DFT results

Task: estimate the DFT-HSE06 result for PbPdF6 (R-3m).
Answer: electron effective mass m* 0.69 m0

Task: estimate the DFT-PBEsol result for a (0 0 1) slab of Ni4Pd3Co2 (C2/m) (5.5 Å film).
Answer: E_surf 2.29 J/m2